Simulation summary

Si3Ge:N (P-4m2, 12.5% of Ge sites, [N] = 1.5×10²¹ cm⁻³), ordered alloy, periodic array of neutral dopants, at the undoped r2SCAN lattice, site symmetry m by DFT-r2SCAN (remark: not checked against measurements; another form is close in energy, and other methods may prefer it) -> mean bond distance between the nitrogen atom and its first neighbours 2.169 Å, d_min(N–NN) 1.854 Å, longest first-neighbour distance around the nitrogen atom 3.108 Å, displacement Δr of N relative to the host lattice site 0.57 Å, total moment μ_tot per dopant 1 Bohr magnetons, average distance from the original host atom to its nearest neighbors before substitution 2.396 Å
3C-SiC:N (F-43m, 1.56% of C sites, [N] = 7.6×10²⁰ cm⁻³), periodic array of neutral dopants, at the undoped r2SCAN lattice, site symmetry -43m by DFT-r2SCAN (remark: not checked against measurements) -> mean bond distance between the nitrogen atom and its first neighbours 1.915 Å, displacement Δr of N relative to the host lattice site 0.00 Å, average distance from the original host atom to its nearest neighbors before substitution 1.887 Å
F-43m SiGe host with nitrogen incorporated at 3.7% of the silicon lattice positions (8.7×10²⁰ cm⁻³), ordered alloy, periodic array of neutral dopants, at the undoped r2SCAN lattice, site symmetry -43m by DFT-r2SCAN (remark: not checked against measurements) -> mean bond distance between the nitrogen atom and its first neighbours 2.158 Å, displacement Δr of N relative to the host lattice site 0.00 Å, average distance from the original host atom to its nearest neighbors before substitution 2.402 Å
4H-SiC:N (P63mc, 0.781% of C sites, [N] = 3.8×10²⁰ cm⁻³), periodic array of neutral dopants, site beside 4 Si (hexagonal), at the undoped r2SCAN lattice, site symmetry 3m by DFT-r2SCAN (remark: not checked against measurements; another form is close in energy, and other methods may prefer it) -> mean bond distance between the nitrogen atom and its first neighbours 1.913 Å, d_min(N–NN) 1.911 Å, longest first-neighbour distance around the nitrogen atom 1.917 Å, displacement Δr of N relative to the host lattice site 0.00 Å, average distance from the original host atom to its nearest neighbors before substitution 1.886 Å, mean stress-free linear lattice strain -0.027 %
3C-SiC (F-43m) with N on 3.12% of the C sites (1.5×10²¹ cm⁻³), periodic array of neutral dopants, at the undoped r2SCAN lattice, site symmetry -43m by DFT-r2SCAN (remark: not checked against measurements) -> mean bond distance between the nitrogen atom and its first neighbours 1.913 Å, displacement Δr of N relative to the host lattice site 0.00 Å, average distance from the original host atom to its nearest neighbors before substitution 1.887 Å